formula  space group  case  method  Ead of NH3 on a metal(loid) cation [eV]
MgZn3O4  Cm  (11-1)-oriented surface  r²SCAN  -1.33